AlSbO$_4$ [#109] by r2SCAN meta-GGA → elastic constant C$_{11}$ 463 GPa, elastic constant C$_{12}$ 18.4 GPa, elastic constant C$_{13}$ 144 GPa, elastic constant C$_{33}$ 492 GPa, elastic constant C$_{44}$ 139 GPa, elastic constant C$_{66}$ 63.0 GPa
Ag$_2$MgSnSe$_4$ [#82] by r2SCAN+rVV10 and r2SCAN → elastic constant C$_{11}$ 61.8 GPa, elastic constant C$_{12}$ 47.6 GPa, elastic constant C$_{13}$ 47.0 GPa, elastic constant C$_{33}$ 59.5 GPa, elastic constant C$_{44}$ 15.7 GPa, elastic constant C$_{66}$ 18.9 GPa
Zr$_3$Ni$_4$Bi$_2$Sb$_2$ [#121] by r2SCAN meta-GGA → elastic constant C$_{11}$ 207 GPa, elastic constant C$_{12}$ 64.8 GPa, elastic constant C$_{13}$ 65.2 GPa, elastic constant C$_{33}$ 201 GPa, elastic constant C$_{44}$ 58.2 GPa, elastic constant C$_{66}$ 62.0 GPa
BaNb$_2$N$_4$ [#9] by r2SCAN meta-GGA → elastic constant C$_{46}$ -1.6 GPa
HgTe [P3221] by r2SCAN+rVV10 and r2SCAN → elastic constant C$_{11}$ 43.3 GPa, elastic constant C$_{12}$ 11.6 GPa, elastic constant C$_{13}$ 20.5 GPa, elastic constant C$_{33}$ 50.9 GPa, elastic constant C$_{44}$ 19.0 GPa, elastic constant C$_{14}$ 10.0 GPa
Bi4FeAl7O18 [P2] by r2SCAN+U and HSE06 → elastic constant C$_{46}$ 0.3 GPa
Dy$_3$BeCrS$_7$ [#173] by r2SCAN and HSE06 → elastic constant C$_{11}$ 111 GPa, elastic constant C$_{12}$ 27.4 GPa, elastic constant C$_{13}$ 40.6 GPa, elastic constant C$_{33}$ 128 GPa, elastic constant C$_{44}$ 46.7 GPa
MnTi$_2$GeO$_6$ [#146] by r2SCAN+U and HSE06 → elastic constant C$_{15}$ 2.5 GPa
SrB$_2$Se$_6$ [#36] by r2SCAN+rVV10 and r2SCAN → elastic constant C$_{11}$ 41.4 GPa, elastic constant C$_{12}$ 34.5 GPa, elastic constant C$_{13}$ 16.9 GPa, elastic constant C$_{22}$ 57.0 GPa, elastic constant C$_{23}$ 15.5 GPa, elastic constant C$_{33}$ 33.0 GPa
SrLaFeRuO$_6$ [#7] by r2SCAN+U and HSE06 → elastic constant C$_{11}$ 272 GPa, elastic constant C$_{12}$ 141 GPa, elastic constant C$_{13}$ 141 GPa, elastic constant C$_{22}$ 250 GPa, elastic constant C$_{23}$ 114 GPa, elastic constant C$_{33}$ 291 GPa
BaGeSe$_2$ [#26] by r2SCAN+rVV10 and r2SCAN → elastic constant C$_{44}$ 20.7 GPa, elastic constant C$_{55}$ 26.0 GPa, elastic constant C$_{66}$ 34.4 GPa
Rb$_2$S$_2$ [#189] by r2SCAN+rVV10 and r2SCAN → elastic constant C$_{11}$ 32.4 GPa, elastic constant C$_{12}$ 18.8 GPa, elastic constant C$_{13}$ 14.4 GPa, elastic constant C$_{33}$ 22.0 GPa, elastic constant C$_{44}$ 11.7 GPa
ordered Mg$_{0.25}$Zn$_{0.75}$S [#6] by r2SCAN meta-GGA → elastic constant C$_{44}$ 28.4 GPa, elastic constant C$_{55}$ 25.7 GPa, elastic constant C$_{66}$ 25.3 GPa, elastic constant C$_{15}$ 0.0 GPa, elastic constant C$_{25}$ 0.3 GPa, elastic constant C$_{35}$ -0.4 GPa
GeO [#29] by r2SCAN+rVV10 and r2SCAN → elastic constant C$_{11}$ 65.7 GPa, elastic constant C$_{12}$ 4.5 GPa, elastic constant C$_{13}$ -3.1 GPa, elastic constant C$_{22}$ 32.8 GPa, elastic constant C$_{23}$ 12.4 GPa, elastic constant C$_{33}$ 107 GPa
HoNiBi [F-43m] by r2SCAN meta-GGA → elastic constant C$_{11}$ 188 GPa, elastic constant C$_{12}$ 43.2 GPa, elastic constant C$_{44}$ 48.7 GPa
CaZn3O4 [Cm] by r2SCAN meta-GGA → elastic constant C$_{44}$ 22.5 GPa, elastic constant C$_{55}$ 16.3 GPa, elastic constant C$_{66}$ 29.0 GPa, elastic constant C$_{15}$ 3.2 GPa, elastic constant C$_{25}$ 0.2 GPa, elastic constant C$_{35}$ 1.7 GPa
CuScAs2O7 [C2, No. 5] by r2SCAN meta-GGA → elastic constant C$_{44}$ 35.0 GPa, elastic constant C$_{55}$ 63.5 GPa, elastic constant C$_{66}$ 22.8 GPa, elastic constant C$_{15}$ -16.6 GPa, elastic constant C$_{25}$ 19.4 GPa, elastic constant C$_{35}$ 20.9 GPa
CdAl$_4$As$_4$Se [#160] by r2SCAN meta-GGA → elastic constant C$_{11}$ 127 GPa, elastic constant C$_{12}$ 43.9 GPa, elastic constant C$_{13}$ 38.0 GPa, elastic constant C$_{33}$ 143 GPa, elastic constant C$_{44}$ 30.9 GPa, elastic constant C$_{14}$ -10.6 GPa
AgCNH$_2$S$_2$ [#122] by r2SCAN meta-GGA → elastic constant C$_{11}$ 59.2 GPa, elastic constant C$_{12}$ 27.0 GPa, elastic constant C$_{13}$ 27.9 GPa, elastic constant C$_{33}$ 35.7 GPa, elastic constant C$_{44}$ 17.9 GPa, elastic constant C$_{66}$ 23.5 GPa
CaYAl$_3$O$_7$ [#4] by r2SCAN meta-GGA → elastic constant C$_{46}$ -3.1 GPa
Ni$_2$VO$_3$(PO$_4$) [#8] by r2SCAN+U and HSE06 → elastic constant C$_{46}$ 3.4 GPa
ordered Ta$_{1.8}$Nb$_{0.2}$O$_5$ [#82] by r2SCAN meta-GGA → elastic constant C$_{11}$ 303 GPa, elastic constant C$_{12}$ 95.6 GPa, elastic constant C$_{13}$ 124 GPa, elastic constant C$_{33}$ 377 GPa, elastic constant C$_{44}$ 52.4 GPa, elastic constant C$_{66}$ 107 GPa
Ca$_4$LaO(BO$_3$)$_3$ [#8] by r2SCAN meta-GGA → elastic constant C$_{11}$ 159 GPa, elastic constant C$_{12}$ 69.2 GPa, elastic constant C$_{13}$ 84.0 GPa, elastic constant C$_{22}$ 165 GPa, elastic constant C$_{23}$ 67.2 GPa, elastic constant C$_{33}$ 160 GPa
TiP2Se6 [R3] by r2SCAN+rVV10 and r2SCAN → elastic constant C$_{11}$ 62.6 GPa, elastic constant C$_{12}$ 19.5 GPa, elastic constant C$_{13}$ 2.3 GPa, elastic constant C$_{33}$ 26.7 GPa, elastic constant C$_{44}$ 7.4 GPa, elastic constant C$_{14}$ -0.4 GPa
CaMo$_2$O$_7$ [#4] by r2SCAN meta-GGA → elastic constant C$_{46}$ 1.6 GPa
LiCdBO$_3$ [#174] by r2SCAN meta-GGA → elastic constant C$_{11}$ 191 GPa, elastic constant C$_{12}$ 75.9 GPa, elastic constant C$_{13}$ 57.2 GPa, elastic constant C$_{33}$ 132 GPa, elastic constant C$_{44}$ 11.1 GPa
ordered Mg$_{0.5}$Cd$_{0.5}$Te [#115] by r2SCAN+rVV10 and r2SCAN → elastic constant C$_{11}$ 62.6 GPa, elastic constant C$_{12}$ 24.6 GPa, elastic constant C$_{13}$ 35.2 GPa, elastic constant C$_{33}$ 49.9 GPa, elastic constant C$_{44}$ 18.7 GPa, elastic constant C$_{66}$ 8.0 GPa
Cd$_3$O$_2$S [#9] by r2SCAN meta-GGA → elastic constant C$_{44}$ 15.2 GPa, elastic constant C$_{55}$ 12.8 GPa, elastic constant C$_{66}$ 21.4 GPa, elastic constant C$_{15}$ 10.8 GPa, elastic constant C$_{25}$ -7.9 GPa, elastic constant C$_{35}$ -1.2 GPa
LiEuPSe$_4$ [#40] by PBEsol+U → elastic constant C$_{44}$ 13.4 GPa, elastic constant C$_{55}$ 16.5 GPa, elastic constant C$_{66}$ 15.4 GPa
GeB$_4$O$_7$ [#31] by r2SCAN meta-GGA → elastic constant C$_{44}$ 103 GPa, elastic constant C$_{55}$ 119 GPa, elastic constant C$_{66}$ 130 GPa
cubic Na$_3$SbSe$_4$ by r2SCAN+rVV10 and r2SCAN → elastic constant C$_{11}$ 39.4 GPa, elastic constant C$_{12}$ 16.6 GPa, elastic constant C$_{44}$ 4.2 GPa
Sc$_2$AlCrO$_6$ [#146] by r2SCAN+U and HSE06 → elastic constant C$_{11}$ 377 GPa, elastic constant C$_{12}$ 176 GPa, elastic constant C$_{13}$ 124 GPa, elastic constant C$_{33}$ 265 GPa, elastic constant C$_{44}$ 112 GPa, elastic constant C$_{14}$ 3.1 GPa